a Si dangling bond (backed by two Si and one O) with B in place of the Si near the interface of HfSiO4 on Si(001), 0.7 Å into the Si from interface 1, the upper (001) face of Si against HfSiO4; HSE06 hybrid DFT (remark: one site in one model; includes a wider rearrangement of the stack; not checked against measurements); passivation reaction energy (negative if exothermic) exchanging atoms with α-rhombohedral B and Si (Fermi level at mid-gap of Si): 1.32 eV